Simulation summary

We ran RPBE on r²SCAN geometries on Hf on Ta's site in amorphous Cu50Ta50 (mean over sites) (remark: not checked against measurements; a learned potential made the glass; only 1 site gave a value; sites were chosen for an easy hop of the host's atom) and found that its dopant–vacancy pair binding energy, adjacent Ta vacancy, positive if attractive is 0.70 eV and its migration energy for exchange with a neighbouring Ta vacancy is 0.16 eV.